DFT results

wurtzite GaN (P63mc), (10-10) surface, 11.2 Å film by PBE → surface energy 1.56 J/m²
ZrTaCN (P3m1), (11-20) surface, 9.4 Å film by MACE-MPA-0 (machine-learned potential) → surface energy 2.53 J/m²
PtHfSi (Pnma, no. 62), (010) surface, 3.9 Å slab by r²SCAN (remark: doubtful: it includes the strain energy of another functional's geometry) → surface energy 2.14 J/m²
cadmium monoxide (Fm-3m, no. 225), (001) surface, 7.1 Å slab by PBEsol → surface energy 0.69 J/m² [measured: CdO (Fm-3m): mean surface energy 0.5 J/m² (rough surface enthalpy from heat of dissolution of powder, heat of solution calorimetry)]
NiVF (R3m, no. 160), (11-20) surface, 5.2 Å slab by PET-OMAD-S (machine-learned potential) → surface energy 1.49 J/m²
AlGa2N3 (P3m1, no. 156), (11-20) surface, 6.3 Å slab by SevenNet-0+D3(BJ) (machine-learned potential) → surface energy 2.20 J/m²
NaNbO3 (R3c), (11-20) surface, 10.8 Å film by LDA → surface energy 1.17 J/m²
zinc-blende gallium monophosphide (F-43m, no. 216), (110) surface, 5.8 Å slab by PET-OMat-S (machine-learned potential) → surface energy 0.79 J/m² [measured: surface energy 0.94 J/m² ((110) face, fracture energy, fracture experiments)]